DFT results

[DFT (r2SCAN)] HfZr2Ga5Bi2 intermetallic (I4/mmm): formation energy = -0.46 eV/atom
[DFT (r2SCAN)] Co2Ni3Al4 intermetallic (Cmmm): formation energy = -0.55 eV/atom
[r2SCAN+rVV10] ilmenite-type TlSbO3 (R-3): formation energy = -1.43 eV/atom
[vdW-DF3-opt2] promethium tin iodide Pm2SnI2 (R-3m): formation energy = -1.16 eV/atom
[r2SCAN+rVV10] RbAgCl2 (R-3m): formation energy = -1.33 eV/atom
[DFT (r2SCAN)] Co2VSn intermetallic (Fm-3m): formation energy = -0.08 eV/atom
[DFT-PBE] CsCaAl5Ge3 (P4mm): formation energy = -0.22 eV/atom
[DFT-PBE] body-centered cubic molybdenum: formation energy = 0.00 eV/atom
[r2SCAN+U] mercury chromium oxide Hg2CrO5 (C2/m): formation energy = -1.06 eV/atom
[DFT (r2SCAN)] neodymium ruthenium silicide NdRuSi3 (I4mm): formation energy = -0.71 eV/atom
[DFT (r2SCAN)] iridium platinum aluminum hydride IrPt3Al4H (R3), NM calculation: formation energy = -0.83 eV/atom
[DFT (r2SCAN)] potassium copper sulfide KCu4S3 (P4/mmm): formation energy = -0.52 eV/atom